{"formula": "Ta3TiB8", "sg": "#191", "xc": "DFT-r2SCAN", "computed energy gap [eV]": 0.00}